Compound	Symmetry	Functional	Result
Ba12Pd6Sn	Im-3	r2SCAN	E_hull 41 meV/atom; cohesive energy 3.24 eV/atom; DOS at EF 0.66 per eV per atom; γ_bare 29.6 mJ/(mol K²)
Sn₃In₄	R-3m	r2SCAN	E_hull 85 meV/atom
GaIrMg	I4mm	r2SCAN	E_hull 89 meV/atom
Mn3Cu4Ge2	P-62m	r2SCAN	E_hull 56 meV/atom
BiCaF₆	C2/m	r2SCAN+rVV10	E_hull 146 meV/atom; cohesive energy 4.16 eV/atom; energy of formation including the spin-orbit interaction -2.830 eV/atom
Ga₆In₁₂Ge	R-3	r2SCAN	E_hull 114 meV/atom
CrFeRuGa	Imm2	r2SCAN	E_hull 112 meV/atom; DOS at EF 0.70 per eV per atom; γ_bare 6.60 mJ/(mol K²)
InCa₂N₂	C2/m	r2SCAN	E_hull 111 meV/atom; cohesive energy 3.91 eV/atom; DOS at EF 0.06 per eV per atom; γ_bare 0.75 mJ/(mol K²); mass density 4.25 g/cm³
Ag9O2F14	P1	r2SCAN+rVV10	E_hull 45 meV/atom
FeRbIO₆	P312	r2SCAN	E_hull 16 meV/atom
La₃Ca₂N₄	C2/m	r2SCAN	E_hull 19 meV/atom; cohesive energy 5.20 eV/atom; mass density 5.12 g/cm³
Ni₁₅Cr₂Y₂	R-3m	r2SCAN	E_hull 17 meV/atom; cohesive energy 4.64 eV/atom; DOS at EF 0.97 per eV per atom; γ_bare 43.3 mJ/(mol K²); mass density 8.13 g/cm³